We ran r2SCAN+U on Bi4 Co1 Cu1 O8 [P-1] (remark: the magnetic order is undecided) and found that its maximum local moment m_max is 2.50 Bohr magnetons, its μ0M is 0.00 T and its energetic preference for ferromagnetism over the lowest-lying alternative ordering is -96 meV per magnetic atom.

When Nb1 O1 Sc1 [P4/nmm] is calculated with r²SCAN, the net magnetization is 0.00 μB per atom.

We ran r²SCAN on Li1 S2 Sb1 [Pna21] and found that its ΔHf is -0.76 eV per atom.

We ran r2SCAN+U on As2 Cr1 O7 [P1] (element: Na) and found that its mean binding energy of sodium in the interstices is 4.62 eV per atom, its average open-circuit voltage (OCV) for Na insertion is 4.62 V and its volume increase of the Na-filled structure relative to the unfilled host is 10.8 %.

We ran r2SCAN+rVV10 on Ag1 Br1 Hg1 O1 [P21/c] and found that its volume is 20.9 Å^3/atom.

We ran r2SCAN+rVV10 on orthorhombic praseodymium orthoborate (remark: 4f levels left out) and found that its calculated minimum direct band gap is 5.20 eV.

We ran HSE06 on C2 Mg3 N4 O1 [P-3m1] and found that its calculated minimum direct band gap is 4.98 eV.

When Co1 Rb1 S2 [C2/c] (kelvin: 600) is calculated with PBEsol+DMFT at 600 K, paramagnetic, the PM-phase electronic gap within DMFT is 0.0 eV, the DMFT mass enhancement is 1.7, the Sommerfeld parameter γ per f.u. in dynamical mean-field theory (DMFT) is 20.2 mJ/(mol K²), the largest dynamically screened local magnetic moment along a single axis in the paramagnetic phase (DMFT) is 0.7 Bohr magnetons and the maximum instantaneous local moment along a single axis (DMFT) is 1.71 Bohr magnetons.

We ran PBE on CsZnMoF6 [Imma] and found that its maximum local moment m_max is 1.67 Bohr magnetons, its μ0M is 0.00 T and its energetic preference for ferromagnetism over the lowest-lying alternative ordering is -8 meV per magnetic atom.

We ran r²SCAN on Li6OF4 [C2/m] and found that its ΔHf is -2.74 eV per atom.

When tetragonal lanthanum orthovanadate [I41/amd] is calculated with G₀W₀@r2SCAN, the minimum direct G0W0 band gap (r2SCAN starting point) is 5.22 eV and the offset of the smallest direct gap above the band gap in G0W0 starting from r2SCAN is 0.05 eV.

When Bi2 Pb2 Te5 [P-3m1] is calculated with r2SCAN+rVV10, the volume is 34.6 Å^3/atom.